* gas-phase reaction Ru(chd)(CO)2 + Si(OH)(OSiH3)3 → RuH(OSi(OSiH3)3)(chd)(CO)2, second reactant: a molecular model of a lone silanol; surface modeled: silica; chd: 1,3-cyclohexadiene: transition-state theory with Eckart tunneling on r²SCAN-D4//ωB97X-D3(BJ) (remark: not checked against measurements; part of the path wasn't followed, so the barrier may be higher) log10 of the rate constant in cm³ molecule⁻¹ s⁻¹ (100 °C, high-pressure limit) -25.2, log10 of the rate constant in cm³ molecule⁻¹ s⁻¹ (200 °C, high-pressure limit) -23.7, log10 of the rate constant in cm³ molecule⁻¹ s⁻¹ (300 °C, high-pressure limit) -22.7, log10 of the rate constant in cm³ molecule⁻¹ s⁻¹ (400 °C, high-pressure limit) -21.9
* the gas-phase reaction Mo(CO)5 + SiF(OH)(OSiH3)2 → MoH(OSiF(OSiH3)2)(CO)5, second reactant: a molecular model of a silanol beside a fluoride; surface modeled: silica: transition-state theory with Eckart tunneling on PW6B95-D3(BJ)//ωB97X-D3(BJ) (remark: not checked against measurements) log10 of the rate constant in cm³ molecule⁻¹ s⁻¹ (100 °C, high-pressure limit) -26.4, log10 of the rate constant in cm³ molecule⁻¹ s⁻¹ (200 °C, high-pressure limit) -24.4, log10 of the rate constant in cm³ molecule⁻¹ s⁻¹ (300 °C, high-pressure limit) -23.0, log10 of the rate constant in cm³ molecule⁻¹ s⁻¹ (400 °C, high-pressure limit) -22.1